Simulation summary

crystal & symmetry & case & theory & remark & result \\
\hline
La$_{2}$SnGe$_{2}$ & P4/mbm, tetragonal & lead substituting for tin, 1 out of 6 & r2SCAN+D3(BJ) & - & density of states within about 0.4 eV of the Fermi energy 0.426 states/eV per atom \\
PbZrO3 & Pbam & P substituting for O (site 5 of 5), 1 in 24 & HSE06 & - & lattice parameter a 6.062 Å; lattice constant b 12.07 Å; c 8.232 Å; mean dopant–neighbour distance over the 3 closest atoms 2.697 Å; change in average atomic volume 4.897 % \\
MgAu$_{8}$Al$_{2}$ & P-1, triclinic & neutral antisite aluminum on the gold sublattice (13-fold site), cell size N$_{atoms}$ = 33 & PBEsol & - & density of states within about 0.4 eV of the Fermi energy 0.233 states/eV per atom \\
La3PtCu & C2/m & - & PBEsol & - & elastic-constant Debye temperature T$_{D}$ 159.8 K \\
cobaltite (cobalt sulfarsenide) & - & (010) surface, 5.5 Å thick & HSEsol & - & electron affinity 4.5 eV \\
W2MoSe2Te4 & P-6m2 & neutral Se-on-Te antisite (site 1 of 2), 36-atom cell, from the pure elements & vdW-DF3-opt2 & - & E$_{form}$ -0.8 eV \\
Hf$_{2}$Ti$_{2}$N$_{3}$ & P-1, triclinic & neutral titanium interstitial, cell size N$_{atoms}$ = 35 & r2SCAN & - & density of states within about 0.4 eV of the Fermi energy 0.413 states/eV per atom \\
Ca$_{2}$FeO$_{3}$Br & P4/nmm, tetragonal & - & HSE06+D3(BJ) & not the ground state & magnetic moment 0.7 Bohr magnetons per atom \\
Hf3Zr2C2N3 & I4mm & neutral N vacancy (site 3 of 3), 50-atom cell, from the pure elements & r2SCAN-L & doubtful: it includes the strain energy of another functional's geometry & E$_{form}$ 3.6 eV \\
Pt$_{3}$TeS$_{4}$Se & - & 2D sheet & HSE06 & doubtful & ionisation energy 6.0 eV \\
Sc$_{4}$FeTe & C2/c, monoclinic & (001) surface, 7.6 Å thick & PBEsol & - & surface formation energy 1.3 J/m2 \\
ordered RbCl$_{0.2}$I$_{0.8}$ & Immm, orthorhombic & - & PBEsol & - & hole effective mass (harmonic mean over directions) 1.240 m_0; arithmetic mean of the Voigt and Reuss shear moduli 5.78 GPa; polycrystalline Young's modulus (Hill) 14.90 GPa; ν$_{H}$ 0.288; polycrystalline longitudinal sound velocity 2.348 km s⁻¹ \\
HfSeH$_{2}$ & R-3m, rhombohedral & 2D sheet, 2-layer stack & rVV10 & - & average electron effective mass 0.68 m_0 \\
ordered MgS$_{0.5}$Se$_{0.5}$ & Pmmn, orthorhombic & (100) surface, 7.5 Å thick & HSE06@PBE & - & computed band gap E$_{g}$ 2.5 eV \\
Bi$_{3}$SbS$_{6}$ & - & slab cut parallel to the (110) plane, approximately 8 Å thick, indexed in the ordered unit cell, with Se on the outermost S sites & HSE06 & - & computed minimum direct energy gap 1.202 eV \\
Cs$_{2}$PdSb$_{2}$ & C2/c, monoclinic & gold substituting for palladium, 1 out of 6 & HSE06 & doubtful: it includes the strain energy of another functional's geometry & substitution energy E$_{sub}$ 1.1 eV \\
SrScSn & P4/nmm, tetragonal & (100) surface, 9.5 Å thick & LDA & - & work function Φ 3.2 eV \\
InGeI3 & Cmcm & (110) surface, 12.4 Å film & r2SCAN & doubtful: the cells may differ in a second way, such as a distortion that only some of them made, so their differences needn't come from the stated change & computed band gap E$_{g}$ 1.9 eV \\
LaAg$_{3}$Sb$_{2}$ & P-3m1, trigonal & neutral antisite antimony on the silver sublattice (6-fold site), cell size N$_{atoms}$ = 36 & AM05 & - & computed occupied-unoccupied gap 0.000 eV \\
ZrNi$_{2}$Si$_{2}$ & I4/mmm, tetragonal & - & BEEF-vdW & - & density of states within about 0.4 eV of the Fermi energy 0.603 states/eV per atom \\
Ca$_{2}$In$_{3}$ & Fdd2, orthorhombic & (100) surface, 5.4 Å thick & PBEsol & - & density of states within about 0.2 eV of the Fermi energy 0.626 states/eV per atom \\
CsI$_{4}$ & P2$_{1}$/c, monoclinic & (001) surface, 5.1 Å thick & HSE06 & - & ionisation energy 6.4 eV \\
Fe10CoNi & P-1 & - & MEAM (force field) & - & transverse acoustic velocity v$_{T}$ in polycrystalline form 3.081 km s⁻¹; elastic-constant Debye temperature T$_{D}$ 452.4 K \\
Ba2Cu4GeSb3 & P-4m2 & neutral Cu vacancy (site 3 of 3), 30-atom cell, from the pure elements & PET-OMat-S (machine-learned potential) & - & E$_{form}$ 0.5 eV \\
ScSCl & Pmmn, orthorhombic & 2D sheet, 2-layer stack & r2SCAN+D3(BJ) & - & hole effective mass (harmonic mean over directions) 0.469 m_0 \\
CaF2-type uranium dinitride & - & (111) surface, 18.1 Å thick & rSCAN & - & computed minimum direct energy gap 1.078 eV \\
CoNi$_{2}$Cu$_{3}$Al$_{6}$ & Cmmm, orthorhombic & neutral antisite nickel on the copper sublattice (next to 8 Al, 3 Cu and 3 Ni), cell size N$_{atoms}$ = 24 & LDA & - & density of states within about 0.4 eV of the Fermi energy 0.372 states/eV per atom; total spin moment m$_{s}$ of the cell 0.002 μB; largest local spin magnetic moment μ$_{spin}$ 0.001 μB; spin polarization near the Fermi level -2.02 % \\
NiCu$_{5}$Al$_{2}$ & P4/mmm, tetragonal & - & r2SCAN & - & lattice parameter a 3.565 Å; c 7.457 Å \\
PdNb$_{2}$Se$_{6}$ & C2/m, monoclinic & neutral antisite palladium on the selenium sublattice (site 1 of 3), 45-atom supercell, referenced to the pure elements & vdW-DF-cx & doubtful: it includes the strain energy of another functional's geometry & E$_{form}$ 2.2 eV \\
Zr$_{2}$Fe$_{3}$Si & P6$_{3}$/mmc, hexagonal & (10-10) surface, 4.3 Å thick & PBEsol & - & magnetic moment 0.8 Bohr magnetons per atom \\
BaRh2SnAs & I4mm & Zn substituting for As, 1 in 5 & optB88-vdW & - & density of states within about 0.4 eV of the Fermi energy 0.446 states/eV per atom \\
PdAsO$_{4}$ & I4$_{1}$md, tetragonal & tin substituting for arsenic, 1 out of 6 & r2SCAN+SOC & - & density of states within about 0.4 eV of the Fermi energy 0.297 states/eV per atom \\